Simulation summary

## Pt4Zr3Si4 in Immm, no. 71
r2SCAN results
electric field gradient (EFG) V_zz at platinum nuclei: -9.53 ×10²¹ V/m²
quadrupole asymmetry parameter for platinum: 0.17

## HgAg2SiSe2S2 in Fmm2, no. 42
r2SCAN results
electric field gradient (EFG) V_zz at mercury nuclei: 19.5 ×10²¹ V/m²
quadrupole asymmetry parameter for mercury: 0.97
magnitude of e²qQ/h at the Hg site: 183 MHz
Hg NQR frequency ν_NQR (highest line): 105 MHz